Calculated properties

rVV10 run on ordered HfPtSe₁.₅Te₂.₅ in #1, vanadium substitutional on platinum (site 2 of 2), 1-in-4 replacement finished: spin polarisation of the electronic states near the Fermi level = 28.29 %
PBEsol run on ordered Cs₀.₅Rb₀.₅LaO₂ in #187 finished: enthalpy of formation = -2.64 eV atom⁻¹
LDA run on SrMg₂WN₄ in #31, neutral magnesium interstitial (Mgᵢ), 32 atoms per supercell, pure elements as reference (remark: doubtful: it includes the strain energy of another functional's geometry) finished: ΔEf = 3.63 eV
r2SCAN run on Zr₃Ge₂ in #127 finished: electronic density of states near the Fermi level (within about 0.4 eV) = 0.681 states/eV per atom
BEEF-vdW run on Ga3Al3P4As2 in P-4m2, Hg substituting for Ga (next to 4 As), 1 in 12 (remark: doubtful) finished: net spin magnetisation per cell = 0.334 Bohr magnetons, largest on-site spin moment = 0.035 Bohr magnetons
HSE06 run on In₂GaP₃ in #4 finished: theoretical largest energy gap near the Fermi level = 1.752 eV, theoretical HOMO-LUMO gap = 1.752 eV
LDA run on Cu3AsSe4 in P-43m finished: electronic density of states near the Fermi level (within about 0.4 eV) = 0.455 states/eV per atom
BEEF-vdW run on CoNi₃Cu₂ in #156 finished: net magnetization = 0.53 μB/atom
PET-OMat-S (machine-learned potential) run on Cu2ZnGeTe4 in I-4, Si substituting for Te, 1 in 16 finished: ΔE_sub = 1.58 eV
HSE06 run on BeCd₃S₂Te₂ (112̄0) surface in #160, 10.5 Å thick film finished: theoretical E_gap = 2.14 eV
r2SCAN+D3(BJ) run on Au₂Ag (1 0 0) surface in #63, 6.1 Å thick film finished: WF = 4.80 eV
PET-OMat-S (machine-learned potential) run on TiTaAl in P63/mmc finished: enthalpy of formation = -0.29 eV atom⁻¹
HSE06 run on Zn₂GeTe₄ (1 0 1) surface in #121, 21.3 Å thick film finished: mean distance to the closest neighbouring atom = 2.601 Å, film thickness measured between the outermost atomic centers = 20.54 Å, shortest interatomic distance = 2.543 Å
r2SCAN run on KBiTe2 in R-3m, (10-10) surface, 6.5 Å film finished: surface energy γ = 0.52 J/m^2
r2SCAN+rVV10 run on Ni2Si in P4/nmm, (100) surface, 5.1 Å film finished: WF = 4.77 eV; vs experiment: Ni2Si (Pnma): work function 4.9 eV
HSE06 run on Ca3W2N6, (101) film, about 8 Å thick (on the ordered crystal's own axes), with As for the outermost N finished: IP = 5.34 eV
r2SCAN run on KHgC₃N₃S₃ in #11, germanium substitutional on carbon (Ge_{C}) (site 3 of 3), 1-in-12 replacement finished: unit cell dimension a = 11.33 Å, unit-cell parameter b = 4.054 Å, c-axis length = 11.78 Å, average distance from the impurity site to its closest neighbour = 1.657 Å, relative change in volume per atom = 2.307 %
LDA run on CaAg2Zn2 in I4/mmm (remark: doubtful: it includes the strain energy of another functional's geometry) finished: enthalpy of formation = -0.21 eV atom⁻¹
MACE-MPA-0 (machine-learned potential) run on Sr₂HfPtO₆ in #12, neutral platinum interstitial (Ptᵢ), 30 atoms per supercell, pure elements as reference finished: ΔEf = 4.65 eV
rev-vdW-DF2 run on ordered TaWSe₂.₅Te₁.₅ in #1 finished: electronic density of states near the Fermi level (within about 0.4 eV) = 0.544 states/eV per atom
r2SCANh run on Sr₂ZrMnO₆ in #225, lanthanum substitutional on strontium (La_{Sr}), 1-in-8 replacement (remark: not the ground state) finished: theoretical largest energy gap near the Fermi level = 2.787 eV, theoretical HOMO-LUMO gap = 0.000 eV, net spin magnetisation per cell = 13 Bohr magnetons, largest on-site spin moment = 2.914 Bohr magnetons
MS2 run on Nb₁₂Bi₃Sb in #202 finished: electronic density of states near the Fermi level (within about 0.4 eV) = 0.627 states/eV per atom
LDA run on Ag₂Te₂S in #12 (remark: doubtful: it includes the strain energy of another functional's geometry) finished: enthalpy of formation = 0.01 eV atom⁻¹
PBEsol run on WMoC (101̄0) surface in #164, 5.3 Å thick film finished: WF = 3.88 eV
PBEsol run on Co₂Au₁₀In₃Sn in #8 (remark: doubtful: the cell and its end members may not have kept one structure) finished: enthalpy of mixing ΔH_mix from the Pm end members CoAu₅In₂ and CoAu₅Sn₂ = 0.827 meV per atom
r2SCAN+rVV10 run on HfZr₂CN₂ in #139 finished: electronic density of states near the Fermi level (within about 0.2 eV) = 0.251 states/eV per atom
LDA run on Ga₂AlN₂P (1 0 0) surface in #44, 10.2 Å thick film finished: CBM depth below vacuum = 4.09 eV
LDA run on Hg₃PbTe₄ in #221 finished: electronic density of states near the Fermi level (within about 0.4 eV) = 0.417 states/eV per atom, polycrystalline shear modulus in the Voigt-Reuss-Hill approximation = 24.26 GPa, E_Hill = 65.21 GPa, highest phonon frequency at q = 0 for the cell used in the calculation = 139.4 1/cm, transverse sound velocity vt of the polycrystalline aggregate = 1.557 km s⁻¹, θD from the mean sound velocity = 172.8 K
optB88-vdW run on ordered Cd₀.₂Zn₀.₈Se₀.₄Te₀.₆ in #8 finished: electron effective mass = 0.07 m₀
PBEsol run on Ti₅Pd₃ in #123 (remark: without LO-TO splitting) finished: highest phonon wavenumber at q = 0 (without LO–TO splitting) = 307 1/cm
PET-MAD-S 1.6 (machine-learned potential) run on K₃ScH₆ in #12 finished: V/N = 17.6 Å3/atom
AM05 run on CaPd₂PAs in #107 finished: electronic density of states near the Fermi level (within about 0.4 eV) = 0.401 states/eV per atom